formula & space group & system & functional & remark & result \\
\hline
α-alumina & R$\bar{3}$c, #167 & substitutional magnesium impurity at the aluminum site neighboring interstitial hydrogen, charge +2, spin 1, about C1 symmetry, nucleus: Al with 6 O at 1.83 to 2.01 Å, 1.99 Å from the atom with the most spin & DD-PBE0 on HSE06 geometries & - & ²⁷Al quadrupolar coupling constant 5.68 MHz; integrated spin magnetization in the atom's Voronoi volume -0.011 electrons \\
Cp adsorbed on Si-terminated CoSi2(111) precovered with 16.1 Si per nm² & - & surface cell area 1.12 nm² & optB88-vdW//rev-vdW-DF2 & the same calculation in rev-vdW-DF2 missed its lab check on clean surfaces & ΔE$_{form}$ (ref. CH$_4$(g) and H$_2$(g)) 5.07 eV; change in adsorbate binding energy from the clean surface (positive = weakened, negative = strengthened) -0.39 eV \\
wurtzite ZnO & P63mc & Si on Zn's site, charge +2, no free-carrier scattering, averaged over directions & r²SCAN + T-matrix and Boltzmann transport & this method missed its lab check on dopants that give free carriers; the defect's scattering is probably a little low & lattice contribution to the thermal conductivity at 300 K with 1 × 10¹⁷ defects per cm³ 48.1 W m-1 K-1; lattice thermal conductivity κ$_L$ (300 K, 1e18 defects/cm³) 47.8 W m-1 K-1; k$_L$ (300 K, defect conc. 1e19 cm⁻³) 45.7 W m-1 K-1; κ$_{latt}$(300 K) at a defect concentration of 1×10²⁰ cm⁻³ 34.0 W m-1 K-1; κ$_L$ at 300 K with 1 × 10²¹ defects/cm³ 15.1 W m-1 K-1 \\
one molecule of Cl$_2$ on a freestanding graphene monolayer missing one six-membered ring, with one hydrogen atom on each of the 6 pore-edge atoms & - & - & rev-vdW-DF2 on r²SCAN+rVV10 geometries & r2SCAN+rVV10 missed its lab check on the few such cases measured; the molecule can also react with the sheet & adsorption energy E$_{ads}$ in the physisorbed state (negative when bound) -0.300 eV \\
the reaction Al(Me-amd)Cl* → AlCl* + Me-amd* on Al/Ni-terminated NiAl(110) & - & Me-amd: N,N'-dimethylacetamidinate & RPBE//rev-vdW-DF2 & this method puts whole depositions too far uphill & reaction energy at infinite separation of the adsorbed species 0.48 eV \\
the aqueous cleavage of the Si-C bond of Si(OH)3-CH3 (a cluster model of a low-k organosilicate) by F⁻ & - & 3 further explicit waters, etchant at 1 mol/L, associative path & DLPNO-CCSD(T)/CBS//B3LYP-D4 plus ωB97M-V/SMD solvation & this method missed its lab check; the change with temperature is unreliable & log10(k$_{Eyring}$/s⁻¹) per bond at 80 °C with 1 mol/L etchant -12.5 \\
hydrogenation of iPr-amd by N$_2$H$_4$ to HiPr-amd and NH$_2$NH on copper (111) (all species adsorbed) & - & HiPr-amd: N,N'-diisopropylacetamidine, iPr-amd: N,N'-diisopropylacetamidinate & optB88-vdW//rev-vdW-DF2 & not checked against measurements & reaction energy at infinite separation of the adsorbed species -0.11 eV \\
amorphous Si3N4 with 4.3 NH2 and 4.3 NH per nm² & - & reaction [C2H3O2]* + MoCl5 → Cl* + [C2H3O2]MoCl4 at a full inhibitor layer of acetic acid (bound by AcOH + NH2* → C2H3O2* + NH3; 4.3 per nm²), 1.16 nm² cell, gas at 10 Pa & transition-state theory on r²SCAN+rVV10 & not checked against measurements; an unconfirmed saddle; its edge-sharing tetrahedra may be unusually reactive; one patch of a glass that a learned potential made; the slab has a lower form; with estimated vibrations & log10(A / s⁻¹) for the reaction from the adsorbed state at 400 °C 13.2; log10 of the rate constant from the adsorbed state in s⁻¹ at 400 °C -2.5 \\
Al(CH$_3$O)Cl$_2$ on Al-terminated Al$_3$Ta(110) & - & - & r²SCAN+rVV10//rev-vdW-DF2 & the same calculation in rev-vdW-DF2 missed its lab check on binding energies & Gibbs adsorption energy within the harmonic approximation at 200 °C and 10 Pa -1.64 eV; Gibbs adsorption energy within the harmonic approximation at 300 °C and 10 Pa -1.36 eV; Gibbs adsorption energy within the harmonic approximation at 400 °C and 10 Pa -1.09 eV \\
fluorite-type AuGa$_2$ & - & single-crystalline, (111) top surface, I ∥ [10$\bar{1}$], specularity parameter p = 0 at all surfaces & r²SCAN + a Boltzmann size-effect model & not checked against measurements; its bulk resistivity comes from a calculation that missed its lab check & resistivity of a 5 nm wide square wire at 295 K 33.3 μΩ-cm; resistivity of a 10 nm wide square wire at 295 K 21.5 μΩ-cm; resistivity of a 20 nm wide square wire at 295 K 15.6 μΩ-cm \\
bimolecular gas-phase exchange WF$_6$ + SiH(CH$_3$)$_3$ → WHF$_5$ + SiF(CH$_3$)$_3$ & - & - & ωB97M-V//ωB97X-D3(BJ) & not checked against measurements & enthalpy change of the reaction at 298 K 13.8 kJ/mol; Δ$_r$G(100 °C, 1 bar) 0.0 kJ/mol; Δ$_r$G(200 °C, 1 bar) -3.2 kJ/mol; Δ$_r$G(300 °C, 1 bar) -6.3 kJ/mol; Δ$_r$G(400 °C, 1 bar) -9.4 kJ/mol \\
methylated amorphous SiO$_2$ with 2.8 Si-CH$_3$/nm² and 1.4 OH/nm² (model of SiOCH) & - & reaction Ru(tmm)(CO)3 → Ru(tmm)(CO)2* + CO (Ru(tmm)(CO)3 = tricarbonyl(trimethylenemethane)ruthenium) at a full inhibitor layer of acetic acid (bound by AcOH + OH* → C2H3O2* + H2O; 0.7 per nm²), cell footprint 1.45 nm², gas pressure set to 10 Pa & transition-state theory on r²SCAN+rVV10 & not checked against measurements; an unconfirmed saddle; one patch of a glass that a learned potential made; the slab may have a lower form; with estimated vibrations & log10(r$_{net}$ / s⁻¹) per site at 150 °C, competing reactions neglected -15.8; log10(r$_{net}$ / s⁻¹) per site at 250 °C, competing reactions neglected -12.9; log10(r$_{net}$ / s⁻¹) per site at 350 °C, competing reactions neglected -10.9 \\
reaction C$_5$F$_{10}$O⁺(g) → (CF$_3$)$_2$CFCO(g) + CF$_3$⁺(g) & - & parent molecule: perfluoro(3-methyl-2-butanone) & ωB97M-V//ωB97X-D3(BJ) & not checked against measurements & ΔE of dissociation at 0 K 1.26 eV \\
aqueous oxidation of the Si-H bond of Si-H at a corner of a ten-atom cage cut from silicon and capped with H, as on a (111) face (a cluster model of silicon) by peracetic acid & - & 3 extra explicit waters, c(etchant) = 1 mol/L, oxidation in one step & ωB97M-V/C-PCM//B3LYP-D4 & this method missed its lab check; probably too high, as this functional overestimates saddles with a long O-O bond & free energy barrier from the separated reactants at 25 °C for forming Si–O and H–O bonds and breaking Si–H and O–O bonds with transfer of 4 H 146.4 kJ/mol \\
removal of one neutral bromine atom from ReBr$_3$⁺ in vacuum to leave ReBr$_2$⁺ & - & - & ωB97M-V//ωB97X-D3(BJ) & not checked against measurements & ΔE of dissociation at 0 K 3.28 eV \\
diamond cubic silicon & Fd$\bar{3}$m, #227 & interstitial scandium, charge 0, spin 3/2, about Td symmetry, nucleus: Si with 4 Si at 2.34 to 2.45 Å and 1 Sc at 2.79 Å, 2.79 Å from the atom with the most spin, mean of 6 alike & HSE06 hybrid DFT & the ground state is unsure; sensitive to the k-mesh; the isotropic part lacks core polarization & eigenvalue of A(²⁹Si) closest to zero 3.71 MHz; ²⁹Si A-tensor principal component of second-largest magnitude -3.80 MHz; largest-magnitude principal value of the ²⁹Si hyperfine tensor 3.88 MHz \\
bare monoclinic HfO2(-111) & - & one impact of a neutral 25 eV Cl atom, incident along the normal, aimed at a point 0.1 Å from the highest Hf atom, on a line that passes 1.69 Å from O at the top and 0.10 Å from Hf 0.9 Å below the top, slab at 0 K, depths below the host's highest atom, negative above it & r²SCAN molecular dynamics & one trajectory, not a mean & instantaneous projectile kinetic energy (t = 33.9 fs) 8.69 eV; instantaneous projectile kinetic energy (t = 42.1 fs) 11.65 eV; instantaneous projectile kinetic energy (t = 50.1 fs) 11.03 eV; instantaneous projectile kinetic energy (t = 58.3 fs) 10.70 eV \\
cubic tungsten (W) & Im$\bar{3}$m, #229 & substitutional Bi solute on the W site at a coherent (112) twin boundary & PBEsol on r²SCAN geometries & not checked against measurements & segregation energy at the site closest to the fault plane (negative = bound) -0.431 eV; E$_{seg}$ at the most stable site near the fault, negative for binding -0.591 eV \\
bare TiN(100) & - & surface Ti atom (bonded to 5 N, and to O of the adsorbate; level with the adsorbate-free surface's top heavy atom; one of 3 alike) beside reacted MeSO3H (split into CH3O2S (on Ti) and OH (on Ti)), coverage 0.86 per nm² & r²SCAN+rVV10 & other products may be lower & shortest Ti-N bond distance 2.11 Å; max. Ti-N bond distance 2.14 Å; titanium–oxygen bond distance to the adsorbate 2.08 Å \\
amorphous In-Ga-Zn oxide (In:Ga:Zn = 5:1:3) & - & In atom (neighbours O at 2.16, 2.18, 2.22, 2.23, 2.46 and 2.53 Å; H at 1.78 Å; nearest metal Zn at 2.97 Å; 1.78 Å from the defect) at interstitial H (charge -1; as H on metal; nearest metals In at 1.8 Å, In at 2.1 Å, Zn at 2.3 Å, In at 3.2 Å and In at 3.3 Å) & r2SCAN meta-GGA & not checked against measurements; a learned potential made the glass; usually not the lowest form at this charge; includes a lasting rearrangement of the glass; without the cell's charged background, about 0.2 eV higher per unit of positive charge; with the core hole its sign may differ & In 1s binding energy shift in the initial-state approximation, relative to the In mean in the pristine film -0.20 eV; In 1s BE shift (initial state only, same atom, defective minus pristine) -0.19 eV \\
hexagonal aluminum nitride (AlN) & P6$_3$mc, #186 & (0001) I1 intrinsic stacking fault, at an electron carrier density n$_e$ of 10×10^20 cm^-3 & PBEsol on r²SCAN geometries & not checked against measurements & planar fault energy -12.2 mJ/m² \\
single F-for-Ni substitution 3.8 Å under the terminating Si plane of NiSi$_2$(111) & - & F shifts off the site during geometry optimization & r²SCAN+rVV10 on rescaled rev-vdW-DF2 geometries & the same calculation in rev-vdW-DF2 missed its lab check on pure metals & E$_{sub}$ (F from HF(g) − ½ H$_2$(g), Ni to FM bulk Ni) 3.60 eV \\
hexagonal tantalum nitride (TaN) & P$\bar{6}$m2, #187 & unsupported (11$\bar{2}$0) film with a thickness of 1.76 nm, made, thickness 12 ML, temperature 300 K, current direction [0001] & r2SCAN meta-GGA & not checked against measurements; magnetic here, unlike the bulk, perhaps spuriously & G$_{ball}$/W 5.49 G₀/nm; ballistic conductance per unit cross-sectional area 0.241 ×10¹⁵ S/m²; ballistic conductance per unit area relative to bulk 10.2; bulk-normalized conductivity (CRTA, same τ as bulk) 9.99; G↑/(G↑ + G↓) in the ballistic limit (↑ = majority spin) 53 % \\
the gas-phase dissociative electron attachment e⁻ + ZnF → Zn + F⁻ & - & - & ωB97M-V//ωB97X-D3(BJ) & not checked against measurements & thermodynamic energy threshold E$_{thr}$ at 0 K -0.45 eV \\
interstitial H near the interface of HfO2 on In-terminated InP(001) & - & 0.1 Å into the amorphous HfO2 from interface 2, the lower cation-terminated (001) face of InP against HfO2, bonded to 1 O at charge +1, bonded to 1 O at charge -1 & HSE06 hybrid DFT & one site in one model & total spin magnetic moment (q = +1) 0.00 μB; H–O bond length, the shortest bond of the H atom, in charge state +1 0.966 Å; IAO charge of the H atom, charge state +1 0.37 e \\
gas-phase dissociative ionization e⁻ + NHtBu → (CH3)2CNH⁺ + CH3 + 2 e⁻ & - & parent molecule: tert-butylaminyl radical & B2GP-PLYP-D3(BJ)//ωB97X-D3(BJ) & not checked against measurements & thermodynamic energy threshold E$_{thr}$ at 0 K 9.55 eV \\
Li–Tc pair (neutral atoms, isolated) & - & ΔE = E$_{pair}$ − ΣE_atom, lowest electronic state identified & scalar-relativistic ωB97M-V & not checked against measurements & V(r = 0.35 Å) 798.0 eV; V(r = 0.4 Å) 565.0 eV; V(r = 0.45 Å) 406.9 eV; V(r = 0.5 Å) 298.7 eV; V(r = 0.6 Å) 170.0 eV; V(r = 0.7 Å) 102.3 eV \\
bare C54-TiSi2(001) & - & Hf(NO3)4 adsorbed, 1.57 nm² cell & r²SCAN+rVV10 & a lower, reacted state exists; a structure isn't fully relaxed; includes a rearrangement of the surface; the slab has a lower form & nearest-neighbour distance from the molecule's O to surface Ti 1.97 Å; nearest-neighbour distance from the molecule's N to surface Ti 2.06 Å; maximum N-O bond strain in the molecule on adsorption 13 %; Bader charge of the adsorbate -1.73 e \\
CH$_3$CH* → CH$_2$CH* + H* on Mo(110) & - & - & harmonic transition-state theory on RPBE//rev-vdW-DF2 & - & decadic logarithm of the forward rate coefficient in s⁻¹ at 200 °C 11.4; decadic logarithm of the forward rate coefficient in s⁻¹ at 300 °C 11.7; decadic logarithm of the forward rate coefficient in s⁻¹ at 400 °C 11.9; log10(k$_{rev}$/s⁻¹) at 300 °C, per site at unit coverages 5.9 \\
gas-phase dissociation Ti(vinyl)Cl3 → Ti(vinyl)Cl2 + Cl & - & - & PBE0-D3(BJ)//ωB97X-D3(BJ) & not checked against measurements & bond dissociation energy at 0 K 3.96 eV \\
a-InGaZnO$_4$ at a low density of 4.75 g/cm³ & - & Zn atom (neighbours O at 1.85, 1.95 and 2.01 Å; nearest metal In at 2.99 Å; 2.25 Å from the defect) at an O vacancy holding one H (charge 0; as H on metal; the missing O was bonded to 1 In, 1 Ga and 1 Zn; nearest metals In at 1.7 Å, Zn at 2.2 Å, Zn at 3.2 Å, In at 3.4 Å and Ga at 3.4 Å) & r2SCAN meta-GGA & a learned potential made the glass; this form is never the stable one in HSE06 & atomic s spin population ρ$_s$ in the PAW sphere 0.002 electrons; p-electron spin moment of the atom within its PAW sphere 0.004 electrons; d-projected spin population within the atomic PAW sphere 0.005 electrons \\
gas-phase reaction PCl3 → PCl2 + Cl & - & - & PBE0-D3(BJ) & - & d(P-Cl) to the leaving ligand in the reactant 2.048 Å; Σ(Wiberg-Mayer bond orders) to the leaving ligand 0.94; relaxed bond force constant k$_{relaxed}$ for the bond that dissociates 245 N/m; net charge on the dissociating ligand in the undissociated reactant from Bader analysis -0.55 e; ΔE$_{elec}$ for dissociation into unrelaxed fragments 323 kJ/mol \\